Q: What does ωB97X-D3(BJ) give for gaseous Ga(MeCp)Me2⁺ (doublet, cation of: dimethyl(methylcyclopentadienyl)gallium)?
A: The zero point energy (ZPE) is 4.969 eV.

Task: estimate the transition-state theory on ωB97M-V//r2SCAN+rVV10 (no better than guessing on published processes) result for the initial uptake of tricarbonyl(trimethylenemethane)ruthenium after the inhibitor trimethoxy(propyl)silane (100 Pa; a full layer wherever it stays) on H-passivated Si(100)-2×1 surface (one H per dimer atom) relative to amorphous SiO2 with 4.1 OH groups per nm² (gas-phase precursor at a pressure of 10 Pa) (remark: r2SCAN+rVV10 missed its lab check on sticking probabilities; first steps on ideal surfaces, not a film's selectivity; one patch of a glass that a learned potential made; the limits are for a further step that takes 1 s or no time; the reference surface relaxed to a lower form; the slab has a lower form; this approach missed its lab check on selectivity; uptake on H-terminated Si is rough).
Answer: log10(uptake rate on H-terminated Si / uptake rate on SiO2) at 350 °C (lower bound) -6.3 and upper bound on log10 of the ratio of the uptake rate on H-terminated Si to that on SiO2 at 350 °C -3.5

Q: What does r2SCAN-D4//ωB97X-D3(BJ) give for the gas-phase dissociation CoCl2(py) → CoCl2 + pyridine (py: pyridine) (remark: not checked against measurements)?
A: The BDE(0 K) is 1.33 eV.

Task: estimate the HSE06+rVV10 on r2SCAN+rVV10 geometries result for one Sr atom on free-standing graphene with a divacancy (remark: the same calculation in r2SCAN+rVV10 missed its lab check).
Answer: E_sheet + E_free atom − E_sheet+atom at the most stable site 3.22 eV, penetration transition-state energy vs. free atom 1.76 eV, energy of the lowest-energy site referenced to the adatom on the pristine sheet -2.20 eV and energy of the penetration transition state referenced to the adatom on the pristine sheet 2.78 eV

Task: estimate the ωB97X-D3(BJ) result for gaseous Nb(OH)2⁻ (triplet, anion of: dihydroxoniobium).
Answer: zero point energy (ZPE) 0.655 eV, lowest harmonic vibrational wavenumber 19 cm⁻¹ and maximum harmonic wavenumber ν̃_max 4059 cm⁻¹

Task: estimate the PBEsol on HSE06 geometries result for the (N_{C}–v_{Si}) defect complex in 4H-SiC in P63mc (4H polytype, charge 0, spin 3/2, on the hexagonal site of C and the quasi-cubic site of Si, about Cs symmetry, nucleus: C with 4 Si at 1.87 to 1.90 Å, 2.9 Å from the atom with the most spin, mean of 2 alike) (remark: a state with opposed spins is lower; not HSE06's ground state).
Answer: isotropic ¹³C hyperfine coupling constant 5.18 MHz, anisotropic ¹³C HFC A_aniso (A∥ = A_iso + 2A_aniso) 2.09 MHz and integrated spin magnetization in the atom's Voronoi volume 0.059 electrons

Q: What does PBE0-D3(BJ) give for the gas-phase reaction TiCp2Me2 + H2O → TiCpMe2(OH) + CpH (remark: not checked against measurements)?
A: The ΔH_rxn at 298 K is 10.1 kJ mol⁻¹ and the ΔS(298 K, 1 bar) for the reaction is 57 J/(mol K).

Task: estimate the transition-state theory on optB88-vdW//r2SCAN+rVV10 result for the reaction Si-H* + Hf(MeCp)2Me(OMe) → Si-Hf(MeCp)2Me* + MeOH (Hf(MeCp)2Me(OMe) = methoxo(methyl)bis(methylcyclopentadienyl)hafnium) on Si(100)-(2×1):H with one H per dimer atom (1.18 nm² periodic slab, gas held at 10 Pa) (remark: r2SCAN+rVV10 missed its lab check on sticking probabilities; a lower path may exist; the saddle may be that of another motion; with estimated vibrations).
Answer: log10(net TOF / s⁻¹) at 150 °C, without competing reactions -11.9, log10(net TOF / s⁻¹) at 250 °C, without competing reactions -10.2, log10(net TOF / s⁻¹) at 350 °C, without competing reactions -9.1 and log10(net TOF / s⁻¹) at 450 °C, without competing reactions -8.3